Computed values

RhSi₂Ti₂(001) [C2/m, no. 12], slab thickness = 7.9 Å by DFT-PBEsol -> D(E) averaged from about 0.2 eV below to about 0.2 eV above EF 1.022 states/eV per atom
CTaTiZn [R3m, no. 160] by DFT (LDA) -> D(E) averaged from about 0.2 eV below to about 0.2 eV above EF 0.680 states/eV per atom, mean Fermi speed 3.027 10⁵ m/s
Pd₂Se₆Te [P3̄1m, no. 162] by DFT-r2SCAN -> D(E) averaged from about 0.2 eV below to about 0.2 eV above EF 0.432 states/eV per atom
Cd₂SSe [Pmmn, no. 59] by DFT (LDA) -> D(E) averaged from about 0.2 eV below to about 0.2 eV above EF 0.258 states/eV per atom
Al₃GaN₃Sb [P3m1, no. 156], 2D form, 2-layer-thick film by DFT-r2SCAN (remark: doubtful) -> D(E) averaged from about 0.2 eV below to about 0.2 eV above EF 0.188 states/eV per atom
RhSn(101̄0) [P6₃/mmc, no. 194], slab thickness = 10.1 Å by DFT-r2SCAN (remark: doubtful) -> D(E) averaged from about 0.2 eV below to about 0.2 eV above EF 0.296 states/eV per atom
AuCa₆Sb₂(101̄0) [P6̄2m, no. 189], slab thickness = 14.2 Å by DFT-PBEsol (remark: doubtful: the k-mesh, or the interpolation on it, may be too coarse) -> D(E) averaged from about 0.2 eV below to about 0.2 eV above EF 0.364 states/eV per atom
HfSSe₃Ti [Pm, no. 6], 2D form, 2-layer-thick film by N12 -> D(E) averaged from about 0.2 eV below to about 0.2 eV above EF 0.150 states/eV per atom